Calculated properties

PBEsol predicts that the band of the antisymmetric C-H stretch of CH3 bonded to C (4 modes per cell) at the reacting site after the step O-HfCl3* + iPrOH → O-HfCl2(OiPr)* + HCl (earlier: HfCl4 binds at O-H and loses Cl as HCl) on hydroxylated (101) face of α-cristobalite SiO2 with 4.9 OH nm⁻² present as single silanols (cell covering 1.6 square nanometres) (remark: not checked against measurements; another conformer than in r2SCAN+rVV10; the product may have lower forms) has an IIR per cell (E ⊥ surface) of 24 km/mol.

r2SCAN gives a Pt–S defect pair (Pt_Si–S_Si) in diamond cubic silicon (charge -2, C1 symmetry, local vibrational mode: the 2nd highest of 2, mostly of atoms other than the defect's S) (remark: less sure, as it changed much in a smaller cell) a harmonic frequency shift Δω for ³⁴S relative to ³²S at the defect's sulfur site of -1.4 cm-1.

HSE06 predicts that Hf-site Lu (Lu_Hf) in m-hafnium oxide (charge +1, spin 1, about C1 symmetry, nucleus: Lu with 7 O at 2.15 to 2.35 Å, part of the defect, 2.35 Å from the atom with the most spin) (remark: a lower, rearranged state exists; the isotropic part lacks core polarization) has an isotropic hyperfine constant a_iso of lutetium-175 of -19.6 MHz and an anisotropic ¹⁷⁵Lu hyperfine constant b (A∥ = a + 2b) of 2.37 MHz.

r²SCAN+rVV10 gives the band of the symmetric Si-Cl stretch of Cl bonded to Si (mixed with the skeletal bend at SiH bonded to two Cl and N; one mode per cell) at the reacting site after the step N-H* + SiHCl3 → N-SiHCl2* + HCl on β-Si3N4(0001) covered with NH2 (6.0 nm⁻²) and NH (6.0 nm⁻²) (cell covering 1.5 square nanometres) (remark: the product may have lower forms) an average length of the bonds undergoing the stretching vibration of 2.065 Å and a Cartesian harmonic force constant k coupling the two atoms along their bond of 13.0 eV/Å².

r2SCAN gives a B–S defect pair (B_C–S_C) in 4H-silicon carbide (ground-state structure at each charge state q) (remark: not checked against measurements) a min eig(Pij), elastic dipole tensor, q = +1, EF − E_VBM = 0 (positive for expansion) of 16.7 eV, a middle principal elastic dipole moment at charge +1, Fermi level at VBM (sign convention: positive expands the crystal) of 22.5 eV and a highest principal component of the elastic dipole tensor, P_max (charge state +1, Fermi level at the valence band maximum, positive for expansion of the host) of 22.6 eV.

harmonic transition-state theory on RPBE//rev-vdW-DF2 predicts that SiHF3* dissociation to SiF3* + H* at the (100) surface of rhodium (remark: it probably has a faster way to split; no saddle was found on the path; the reactant is unbound in this method, so this means little) has a 200 °C forward rate constant, log10(k/s⁻¹) of 13.0, a 300 °C forward rate constant, log10(k/s⁻¹) of 13.1 and a 400 °C forward rate constant, log10(k/s⁻¹) of 13.1.

PBEsol + Kubo-Greenwood predicts that randomly distributed substitutional Ir on Cu sites in copper dialuminide (CuAl2) in No. 140 (11.9 defects per 100 lattice sites, i.e. 36% of the Cu sublattice, static lattice, directionally averaged) has a residual electrical resistivity of 31.4 micro-ohm cm and a specific residual resistivity of the defects ρ0/c of 2.6 μΩ cm per % of sites.

r²SCAN molecular dynamics predicts that one impact of a neutral 25 eV Ar atom on bare alpha-Al2O3(0001) (incident along the normal, on a line that passes 0.74 Å from O 0.1 Å below the top and 1.36 Å from Al at the top, slab at 0 K) (remark: not checked against measurements; the total energy wasn't well conserved; one trajectory, not a mean) has a final kinetic energy of the scattered Ar atom of 2.77 eV and a final-to-initial energy ratio of scattered Ar of 11.1 %.

detailed balance with unit sticking on optB88-vdW//rev-vdW-DF2 predicts that Ru(chd)(CO)3 adsorbed on Ru(10-15) (chd: 1,3-cyclohexadiene) (remark: the same calculation in rev-vdW-DF2 missed its lab check on binding energies; some starts fell apart, so it may be short-lived) has a base-10 logarithm of the desorption rate constant in s⁻¹ at 200 °C of -26.3, a base-10 logarithm of the desorption rate constant in s⁻¹ at 300 °C of -18.3 and a base-10 logarithm of the desorption rate constant in s⁻¹ at 400 °C of -12.7.

HSE06 ΔSCF on r²SCAN+rVV10 geometries predicts that a C atom (in C9H21O3Ti; bonded to 3 H and C; one of 6 alike) of the adsorbed product of the step O-H* + Ti(OiPr)4 → O-Ti(OiPr)3* + iPrOH on hydroxylated (0001) surface of wurtzite ZnO with 5.6 bridging OH groups per nm² (coverage 0.92 × 10¹⁴ cm⁻²) (remark: its lab check passed, but had no case like this; the slab has an unscreened polarization field; the slab's own field lowers the top's lines by roughly 0.2 eV against the substrate's; the product may have lower forms) has a C 1s BE (vs. E_vac of the adsorbate-free surface, one-point calibration to experiment) of 287.81 eV.

r2SCAN gives 4H-SiC (P63mc) with S on 1.56% of the Si sites (7.6×10²⁰ cm⁻³) (periodic array of neutral dopants, site beside 4 C (hexagonal), at the undoped r2SCAN lattice, site symmetry m, no spin-orbit coupling) (remark: not checked against measurements; another form is close in energy, and other methods may prefer it; other states lie between the host-like edges) a theoretical E_LUMO − E_HOMO of the doped cell over the sampled k-points of 1.194 eV.

PBEsol predicts that Zn at the Cu(111)/Ti(0001) coincidence interface (solute coverage 1 atom per 0.66 nm², 4:3 coincidence cell, 30° rotation, Ti strained -0.6% and -0.6%) (remark: not checked against measurements; an idealized interface, with no sites tried inside the Ti) has a ΔE_seg for the most stable segregation site, bulk Cu substitutional reference (negative = attractive) of -0.02 eV.

PBEsol + non-self-consistent spin-orbit coupling on rescaled r²SCAN geometries gives a free-standing 0.65 nm thick (110) film of Ru2Al3 in I4/mmm (3 atomic layers, 300 K, current along [1-1-1]) (remark: not checked against measurements) a ballistic conductance per unit width of 4.50 G₀/nm, a conductance per unit cross-section in the ballistic limit of 0.535 ×10¹⁵ S/m², a specific ballistic conductance (G/A) divided by its bulk value of 1.68 and a fraction of bulk conductivity at the same constant scattering time of 1.44.

RPBE//rev-vdW-DF2 predicts that the reaction Ni(CH2CHCH2)(Cp)* → Ni(CH2CHCH)(Cp)* + H* on Al/Ni-terminated NiAl(110) precovered with 22.4 Ni per nm² (0.94 nm² cell) (remark: the surface itself rearranges; the layer rearranges into a higher form than its reference, and a lower one may exist; the clean surface was searched harder than the layer; only an estimate, as no saddle converged; it binds differently on the clean surface) has a ΔΔE_TS (covered − clean, each vs. gas phase) of -2.45 eV.

r²SCAN+rVV10 predicts that a single W adatom on one pseudomorphic layer of Ru grown on Ta(110) (remark: not checked against measurements; a lower site may have been missed; the adatom is metastable, as it's lower once it enters or rearranges the surface; it may sink or react before it hops; the adatom is partly embedded, or the surface buckles under it; the program warned about an electronic state; the slab's magnetism may be an artefact; the clean slab's structure differs between functionals; the added element's arrangement is assumed) has a hopping diffusion barrier E_hop along the lowest-barrier direction of 0.472 eV.

rev-vdW-DF2 gives inward diffusion of O at the Pd(111) surface (the most weakly bound atom of an adsorbed layer of 15.1 O atoms/nm² (9 per cell), with the others left on the surface, from its most stable site on the surface to that up to 2.15 Å deep) (remark: not checked against measurements; metastable, as a structure with a displaced host atom lies over 1 eV lower; the highest saddle may be that of a move along the surface; the saddle leads to a state with a displaced host atom; not the effective barrier, as the route passes a lower minimum that would trap the atom) a transition-state energy relative to the initial state, excluding zero-point energy of 0.61 eV.